| formula | system | functional | remark | (-/0) acceptor level below the conduction band [eV] | (-/0) acceptor level above the valence band [eV] |
|---|---|---|---|---|---|
| interstitial O in amorphous InGaZnO4 of low density (5.24 g/cm³) | at a site where it rests at charge 0 as a peroxide ion, with O bonded to In at 2.14 Å, In at 2.15 Å, and O bonded to Zn at 2.04 Å, In at 2.28 Å | HSE06 hybrid DFT | a learned potential made the glass; not checked against measurements, and a related check on crystals missed; a single hole may be bound too weakly; one site in one model | 0.71 | 1.76 |